Simulation summary

cubic Sc₂O₃ (space group Ia3̄), oxygen vacancy defect neighboring a scandium vacancy defect, charge -1, on the Sc site with 6 O at 2.08 to 2.16 Å, atom: Sc with 6 O at 1.99 to 2.23 Å, 3.1 Å from the defect
functional: DFT-r2SCAN
Bader charge of Sc (ground state): 2.07 e
change in the Bader charge of Sc (from the perfect crystal): -0.01 e